{"formula": "O at the symmetric Σ9 (114)[1-10] tilt GB in W (bcc)", "case": "interstitial, 1.17 solute atoms per nm²", "xc": "PBEsol + Landauer transport", "remark": "the same calculation in r2SCAN missed its lab check on pure metals' clean boundaries; may not be converged", "excess specific resistance relative to the clean boundary [fΩ m²]": 0.060, "area-normalized resistance [fΩ m²]": 1.28, "average probability of electron reflection [%]": 55.0, "G/A (Landauer) [×10¹⁵ S/m²]": 0.4291}
{"formula": "Mn at the Σ3 (112) symmetric tilt boundary with a [1-10] tilt axis in fcc iridium", "case": "substituting for Ir, 5.52 solute atoms per nm²", "xc": "r²SCAN + Landauer transport", "remark": "this method missed its lab check on pure metals' clean boundaries; what a magnetic solute adds depends strongly on the functional; may not be converged", "excess specific resistance relative to the clean boundary [fΩ m²]": 0.287, "area-normalized resistance [fΩ m²]": 0.861, "average probability of electron reflection [%]": 63.2, "G/A (Landauer) [×10¹⁵ S/m²]": 0.7340}